DFT results

r2SCAN+D3(BJ) run on tantalum ditelluride (space group P-6m2), 2D slab, 2 layers finished: vacuum work function = 5.1 eV
HSE06 run on VPd2, (100) film, about 12 Å thick, with Ni for the outermost Pd finished: vacuum work function = 4.3 eV
HISS run on Mn3Ga2Al2, (100)-oriented film, about 8 Å thick (on the ordered crystal's own axes), with In for the outermost Al (remark: doubtful) finished: vacuum work function = 4.6 eV
N12 run on (001) CrIrCo2 surface (space group Cmcm), 8.0 Å film (remark: doubtful) finished: vacuum work function = 4.8 eV
r2SCAN run on (10-10) Sr2Zn6Ga3 surface (space group P-62m), 13.3 Å film finished: vacuum work function = 3.2 eV
PBEsol run on (001) MnAlSi surface (space group P4/nmm), 17.1 Å film finished: vacuum work function = 4.7 eV
PBEsol run on Zr2O (space group P-3m1), (11-20) surface, 6.5 Å film finished: vacuum work function = 3.0 eV
HSE06+D3(BJ) run on W2ReS4Se2 (space group Cm), sheet, 1 layer (remark: doubtful) finished: vacuum work function = 4.1 eV
PBEsol run on Hf2TiS2Se4, As substituting for S in a sheet, 1 in 6 finished: vacuum work function = 5.6 eV
v2-sregTM run on (0001) Sc4Ir2Rh surface (space group R-3m), 14.6 Å film finished: vacuum work function = 2.9 eV
r2SCAN+D4 run on (110) La5Cu4Zn surface (space group P4/mmm), 5.1 Å film finished: vacuum work function = 2.7 eV
r2SCAN run on (10-10) ScAuIn surface (space group P63/mmc), 12.4 Å film finished: vacuum work function = 3.1 eV
LDA run on Ti2CoIn (space group C2/m), (100) surface, 6.2 Å film finished: vacuum work function = 3.2 eV
r2SCAN run on (100) CuSn2 surface (space group Pnma), 5.3 Å film finished: vacuum work function = 4.2 eV
HSE06 run on (001) TaCo2B4 surface (space group Immm), 18.5 Å film finished: vacuum work function = 5.3 eV
WC run on (100) ordered InP0.2As0.8 surface (space group I4/mmm), 6.0 Å film finished: vacuum work function = 4.5 eV
PBEsol run on (10-10) Sc4IrCu2Zn surface (space group R-3m), 4.0 Å film finished: vacuum work function = 3.2 eV
PBEsol run on (100) ZrMn2B2 surface (space group I4/mmm), 6.7 Å film finished: vacuum work function = 4.5 eV
PBEsol run on (110) HfTiCu surface (space group P4/nmm), 8.6 Å film finished: vacuum work function = 4.0 eV
r2SCAN run on (10-11) Pd3S2 surface (space group R32), 8.7 Å film finished: vacuum work function = 4.9 eV
PBEsol run on ordered HfS1.5Te0.5, Sb on the Te site in a sheet, 1 in 6 (remark: doubtful) finished: vacuum work function = 5.1 eV
PBEsol run on (110) RhSn4 surface (space group I41/acd), 4.4 Å film finished: vacuum work function = 4.4 eV
r2SCAN+SOC run on (110) BaSrPt surface (space group F-43m), 5.3 Å film finished: vacuum work function = 2.4 eV
PBEsol run on Tl2CrF6 (space group P-3m1), (10-11) surface, 10.4 Å film finished: vacuum work function = 6.4 eV
PBEsol run on (110) VMn2Zn surface (space group P4/mmm), 4.1 Å film (remark: doubtful) finished: vacuum work function = 4.7 eV
GAM run on (100) Hf2Zr2CN surface (space group Cmmm), 7.5 Å film finished: vacuum work function = 3.4 eV
HSE06 run on (100) BaCuSi surface (space group P4/nmm), 10.4 Å film finished: vacuum work function = 2.7 eV
HSE06 run on (11-20) RhPd surface (space group P3m1), 5.4 Å film finished: vacuum work function = 4.9 eV
r2SCAN-L run on Sc3GeN (space group P4/mbm), (100) surface, 12.2 Å film finished: vacuum work function = 2.6 eV
PBEsol run on (001) MgZrSb surface (space group P4/nmm), 14.7 Å film finished: vacuum work function = 3.8 eV
v2-sregTM run on VSb3Se8 (space group R-3m), 2D slab, 1 layer finished: vacuum work function = 5.5 eV
HSE06 run on (010) Ba2Pt2In surface (space group C2/c), 9.3 Å film finished: vacuum work function = 2.6 eV